Calculated properties

## Hf2 Ni1 Rh5 in Pbam
r2SCAN results
ρλ figure of merit along the worst transport axis: 12.1 ×10⁻¹⁶ Ω m²

## Al4 In1 Pt3 Sr2 in P-4m2
r2SCAN results
real part of the dielectric constant at a wavelength of 633 nm: -11
imaginary part of the dielectric function at 633 nm: 17

## Pb2 Rb3 Se6 U1 in C2/m
r2SCAN+rVV10 results
⟨V_Bader⟩(Rb): 28.9 Å^3
⟨V_Bader⟩(Pb): 26.5 Å^3
⟨V_Bader⟩(U): 20.1 Å^3
⟨V_Bader⟩(Se): 37.6 Å^3

## Zn5Al3 in Cmmm
r2SCAN results
average Zn Bader charge: -0.33 e
average Al Bader charge: 0.55 e